We ran HSE06 on r2SCAN geometries on a Zn atom (bonded to 5 O; 3.98 Å from the defect) at an O vacancy (charge 0; the missing O was bonded to 2 In, 1 Ga and 1 Zn; nearest metals Zn at 1.5 Å, In at 1.9 Å, Ga at 2.5 Å, In at 2.6 Å and Zn at 3.1 Å) in amorphous oxide with a metal composition of In:Ga:Zn = 2:1:2 (remark: such values missed their lab check; a learned potential made the glass) and found that its electric quadrupole interaction constant C_Q(⁶⁷Zn) is 14.5 MHz. We ran LAK on r2SCAN geometries on a Zn atom (bonded to 4 O; 2.92 Å from the defect) at an O vacancy (charge +2; the missing O was bonded to 1 In, 1 Ga and 2 Zn; nearest metals Ga at 1.9 Å, In at 2.4 Å, Zn at 2.4 Å, Zn at 2.9 Å and Zn at 3.0 Å) in amorphous oxide with a metal composition of In:Ga:Zn = 3:1:2 (remark: such values missed their lab check; a learned potential made the glass; includes a lasting rearrangement of the glass) and found that its electric quadrupole interaction constant C_Q(⁶⁷Zn) is 15.3 MHz. We ran LAK on r2SCAN geometries on a Zn atom (with a share of the trapped electrons; neighbours O at 2.00, 2.01 and 2.28 Å; nearest metal Zn at 2.59 Å; 1.69 Å from the defect) at an O vacancy (charge 0; the missing O was bonded to 1 In and 3 Zn; nearest metals Zn at 1.7 Å, Zn at 1.9 Å, In at 2.2 Å, Zn at 2.4 Å and Zn at 3.1 Å) in amorphous In-Zn-O with In:Zn = 1:3 (remark: such values missed their lab check; a learned potential made the glass; it may ionize in a larger cell) and found that its electric quadrupole interaction constant C_Q(⁶⁷Zn) is 21.1 MHz and its asymmetry parameter of the nuclear quadrupole interaction is 0.49. When a Zn atom (bonded to 4 O; 3.17 Å from the defect) at an O vacancy holding one H (charge +1; as H on metal; the missing O was bonded to 1 In, 1 Ga and 2 Zn; nearest metals Zn at 1.7 Å, Zn at 1.8 Å, Ga at 2.1 Å, In at 3.0 Å and Zn at 3.2 Å) in amorphous InGaZnO₄ cooled from the melt at 3 K/ps is calculated with DFT (r2SCAN) (remark: such values missed their lab check; a learned potential made the glass; includes a lasting rearrangement of the glass), the electric quadrupole interaction constant C_Q(⁶⁷Zn) is 19.7 MHz and the asymmetry parameter of the nuclear quadrupole interaction is 0.81. We ran LAK on r2SCAN geometries on a Zn atom (bonded to 4 O; 2.92 Å from the defect) at interstitial H (charge +1; as a hydroxyl; nearest metals Zn at 2.3 Å, Zn at 2.3 Å, Zn at 2.7 Å, Zn at 2.7 Å and Ga at 2.8 Å) in amorphous oxide with a metal composition of In:Ga:Zn = 2:1:3 (remark: such values missed their lab check; a learned potential made the glass) and found that its electric quadrupole interaction constant C_Q(⁶⁷Zn) is -17.9 MHz. When a Zn atom (bonded to 4 O; 2.82 Å from the defect) at an O vacancy (charge +2; the missing O was bonded to 3 In; nearest metals In at 2.2 Å, In at 2.5 Å, Ga at 2.7 Å, Zn at 2.7 Å and Zn at 2.8 Å) in amorphous oxide with a metal composition of In:Ga:Zn = 2:1:1 is calculated with DFT (r2SCAN) (remark: such values missed their lab check; a learned potential made the glass; includes a lasting rearrangement of the glass), the electric quadrupole interaction constant C_Q(⁶⁷Zn) is 25.3 MHz and the asymmetry parameter of the nuclear quadrupole interaction is 0.09. We ran HSE06 on r2SCAN geometries on a Zn atom (bonded to 4 O at 1.91 to 2.03 Å) in amorphous oxide with a metal composition of In:Ga:Zn = 1:4:1 (melt-quench model no. 1, without defects) (remark: such values missed their lab check; a learned potential made the glass) and found that its electric quadrupole interaction constant C_Q(⁶⁷Zn) is 26.3 MHz. We ran DFT (r2SCAN) on a Zn atom (bonded to 3 O; to 4 O without the defect; 2.49 Å from the defect) at an O vacancy (charge +2; the missing O was bonded to 1 Ga and 2 Zn; nearest metals Zn at 2.5 Å, Zn at 2.5 Å, Ga at 2.9 Å, Ga at 3.1 Å and Ga at 3.4 Å) in amorphous Ga-Zn oxide (Ga:Zn = 1:2) (remark: such values missed their lab check; a learned potential made the glass; includes a lasting rearrangement of the glass) and found that its electric quadrupole interaction constant C_Q(⁶⁷Zn) is 42.7 MHz and its asymmetry parameter of the nuclear quadrupole interaction is 0.35. When a Zn atom (bonded to 4 O at 1.91 to 2.11 Å) in amorphous oxide with a metal composition of In:Ga:Zn = 3:1:1 (melt-quench model no. 4, without defects) is calculated with DFT (r2SCAN) (remark: such values missed their lab check; a learned potential made the glass; the sign means little, as η is near 1), the electric quadrupole interaction constant C_Q(⁶⁷Zn) is 17.4 MHz and the asymmetry parameter of the nuclear quadrupole interaction is 0.98. We ran HSE06 on r2SCAN geometries on a Zn atom (bonded to 5 O; to 6 O without the defect; 2.47 Å from the defect) at interstitial H (charge +1; as a hydroxyl; nearest metals Ga at 2.4 Å, In at 2.4 Å, Zn at 2.5 Å, Ga at 2.6 Å and Ga at 2.9 Å) in amorphous oxide with a metal composition of In:Ga:Zn = 2:3:1 (remark: such values missed their lab check; a learned potential made the glass) and found that its electric quadrupole interaction constant C_Q(⁶⁷Zn) is -19.3 MHz. We ran HSE06 on r2SCAN geometries on a Zn atom (bonded to 4 O; 3.77 Å from the defect) (the lower in coupling of 2 such) at an O vacancy (charge 0; the missing O was bonded to 4 Zn; nearest metals Zn at 1.6 Å, Zn at 1.7 Å, Zn at 1.7 Å, Zn at 1.9 Å and Zn at 3.7 Å) in amorphous Ga-Zn-O with Ga:Zn = 1:5 (remark: such values missed their lab check; a learned potential made the glass) and found that its electric quadrupole interaction constant C_Q(⁶⁷Zn) is -36.2 MHz. We ran HSE06 on r2SCAN geometries on a Zn atom (bonded to 4 O; 3.87 Å from the defect) at an O vacancy holding one H (charge -1; as H on metal; the missing O was bonded to 1 In, 1 Ga and 2 Zn; nearest metals Zn at 2.0 Å, Ga at 2.0 Å, In at 2.1 Å, Zn at 2.3 Å and Zn at 3.4 Å) in amorphous In-Ga-Zn oxide (In:Ga:Zn = 1:1:2) (remark: such values missed their lab check; a learned potential made the glass; it may ionize in a larger cell; metals trap two of the electrons, and in HSE06 such forms are almost never as stable as charge +1) and found that its electric quadrupole interaction constant C_Q(⁶⁷Zn) is 18.0 MHz. We ran LAK on r2SCAN geometries on a Zn atom (bonded to 4 O at 1.90 to 2.05 Å) in amorphous oxide with a metal composition of In:Ga:Zn = 1:1:4 (melt-quench model no. 4, without defects) (remark: such values missed their lab check; a learned potential made the glass) and found that its electric quadrupole interaction constant C_Q(⁶⁷Zn) is 18.7 MHz. We ran DFT (r2SCAN) on a Zn atom (neighbours O at 1.91, 1.92 and 2.02 Å; H at 1.87 Å; nearest metal Ga at 2.96 Å; 1.87 Å from the defect) at interstitial H (charge -1; as H on metal; nearest metals Zn at 1.9 Å, In at 1.9 Å, Ga at 2.6 Å, In at 2.8 Å and Zn at 2.8 Å) in amorphous oxide with a metal composition of In:Ga:Zn = 1:3:2 (remark: such values missed their lab check; a learned potential made the glass; usually not the lowest form at this charge; includes a lasting rearrangement of the glass) and found that its electric quadrupole interaction constant C_Q(⁶⁷Zn) is -32.8 MHz and its asymmetry parameter of the nuclear quadrupole interaction is 0.84. We ran r2SCAN with semicore states on a Zn atom (bonded to 4 O at 1.82 to 2.24 Å) in amorphous oxide with a metal composition of In:Ga:Zn = 2:2:1 (melt-quench model no. 8, without defects) (remark: such values missed their lab check; a learned potential made the glass) and found that its electric quadrupole interaction constant C_Q(⁶⁷Zn) is -47.0 MHz. When a Zn atom (bonded to 4 O at 1.91 to 2.12 Å) in amorphous In-Ga-Zn oxide (In:Ga:Zn = 1:3:6) (defect-free, quenched sample 1) is calculated with r2SCAN with semicore states (remark: such values missed their lab check; a learned potential made the glass), the electric quadrupole interaction constant C_Q(⁶⁷Zn) is 22.9 MHz.